DFT-HSE06 run on Hf₂ON₂ (space group #12) finished: theoretical least direct gap = 3.20 eV, theoretical band gap with spin-orbit coupling = 2.82 eV, theoretical least direct gap with spin-orbit coupling = 3.15 eV